{"formula": "Na3AuO2", "sg": "Ibam", "xc": "r²SCAN", "VB1–VB2 splitting [eV]": 0.83}
{"formula": "Pb3S2Se", "sg": "C2/c, #15", "xc": "r2SCAN+rVV10", "VB1–VB2 splitting [eV]": 0.47}
{"formula": "P3ScZn3", "sg": "P63/mmc, #194", "xc": "r²SCAN", "VB1–VB2 splitting [eV]": 0.00}
{"formula": "AlGaSe2Te2Zn", "sg": "P1, #1", "xc": "r2SCAN+rVV10", "VB1–VB2 splitting [eV]": 0.15}
{"formula": "N3TbW", "sg": "P21/m, #11", "xc": "r²SCAN", "VB1–VB2 splitting [eV]": 0.22}
{"formula": "AgCu2I4Rb", "sg": "I222, #23", "xc": "r2SCAN+rVV10", "VB1–VB2 splitting [eV]": 0.54}
{"formula": "Na3PmDy2Te6", "sg": "C2/m", "xc": "r2SCAN+rVV10", "VB1–VB2 splitting [eV]": 0.00}
{"formula": "Ga2AsSe4", "sg": "P4/nnc", "xc": "r2SCAN+rVV10", "VB1–VB2 splitting [eV]": 0.00}
{"formula": "aluminium thiophosphate", "sg": "I222, #23", "xc": "r2SCAN+rVV10", "VB1–VB2 splitting [eV]": 0.82}
{"formula": "RaCaGe", "sg": "P4/nmm", "xc": "r²SCAN", "VB1–VB2 splitting [eV]": 0.00}
{"formula": "disodium pentasulfide", "sg": "Pba2, #32", "xc": "r²SCAN", "VB1–VB2 splitting [eV]": 0.00}
{"formula": "CdO4TiZn", "sg": "Cmcm, #63", "xc": "r²SCAN", "VB1–VB2 splitting [eV]": 0.04}
{"formula": "I4O20Tl2U3", "sg": "P-1, #2", "xc": "r²SCAN", "VB1–VB2 splitting [eV]": 0.34}
{"formula": "Ba2NF", "sg": "P-3m1", "xc": "r²SCAN", "VB1–VB2 splitting [eV]": 0.01}
{"formula": "lithium yttrium bromide", "sg": "C2/c, #15", "xc": "r2SCAN+rVV10", "VB1–VB2 splitting [eV]": 0.00}
{"formula": "BaNb4O11", "sg": "P6322", "xc": "r²SCAN", "VB1–VB2 splitting [eV]": 0.00}
{"formula": "C16H10F4I2N6O2", "sg": "P-1", "xc": "r2SCAN+rVV10", "VB1–VB2 splitting [eV]": 0.18}
{"formula": "As2InO8Sc", "sg": "I-4m2, #119", "xc": "r²SCAN", "VB1–VB2 splitting [eV]": 0.08}
{"formula": "Cl6MgRbSc", "sg": "P-31c, #163", "xc": "r2SCAN+rVV10", "VB1–VB2 splitting [eV]": 0.00}
{"formula": "C16H16BLiO20", "sg": "I-4, #82", "xc": "r2SCAN+rVV10", "VB1–VB2 splitting [eV]": 0.02}
{"formula": "Cs2Si2Se5", "sg": "C2/c", "xc": "r2SCAN+rVV10", "VB1–VB2 splitting [eV]": 0.00}
{"formula": "LaBiO3", "sg": "P21/c", "xc": "r²SCAN", "VB1–VB2 splitting [eV]": 0.00}
{"formula": "Rb8Sb2Se", "sg": "Immm", "xc": "r2SCAN+rVV10", "VB1–VB2 splitting [eV]": 0.01}
{"formula": "RbSrInO3", "sg": "Cmcm", "xc": "r²SCAN", "VB1–VB2 splitting [eV]": 0.01}
{"formula": "CsRbSiTeSe2", "sg": "C2/m", "xc": "r2SCAN+rVV10", "VB1–VB2 splitting [eV]": 0.10}
{"formula": "C4H7N3O2S", "sg": "P2/c, #13", "xc": "r2SCAN+rVV10", "VB1–VB2 splitting [eV]": 0.00}
{"formula": "GaPtS", "sg": "P21, #4", "xc": "r²SCAN", "VB1–VB2 splitting [eV]": 0.45}
{"formula": "BiCaLaO6Sr", "sg": "Pc, #7", "xc": "r²SCAN", "VB1–VB2 splitting [eV]": 0.00}
{"formula": "ordered HgGe0.5Si0.5P2", "sg": "I-4, #82", "xc": "r²SCAN", "VB1–VB2 splitting [eV]": 0.16}
{"formula": "BeCl3In", "sg": "C2/m, #12", "xc": "r2SCAN+rVV10", "VB1–VB2 splitting [eV]": 0.27}
{"formula": "PtC2N2H8Cl2", "sg": "P-1, #2", "xc": "r2SCAN+rVV10", "VB1–VB2 splitting [eV]": 1.05}
{"formula": "CuInLa2Se5", "sg": "Pnma, #62", "xc": "r²SCAN", "VB1–VB2 splitting [eV]": 0.00}